With r2SCAN+rVV10, we obtain for Sr3SnO(100)/ZrN(100) a work of separation of 1.14 J/m², a minimum atom–atom distance between film and substrate of 2.75 Å and a junction contact potential of 1.33 eV.
With r2SCAN+rVV10, we obtain for Zr(10-11)/PbSe(100), coincidence cell 3 a minimum atom–atom distance between film and substrate of 2.70 Å and an interfacial dipole energy of -0.292 eV.